Simulation summary

| compound | space group | theory | binding energy of a hydrogen-like donor [meV] | orbital radius of a hydrogen-like donor [Å] | static permittivity that screens a point charge |
|---|---|---|---|---|---|
| BaGaAlSe4 | P4/nbm | r2SCAN+rVV10 | 75.3 | 11.5 | 8.5 |
| RbNdO2 | R-3m | r²SCAN | 55.54 | 8.0 | 16.4 |
| ordered GaAs0.75P0.25 | #215 | r²SCAN | 5.7 | 97.2 | 12.9 |
| mercury zinc telluride HgZn2Te3 | #9 | r2SCAN+rVV10 | 5.8 | 93.1 | 13.4 |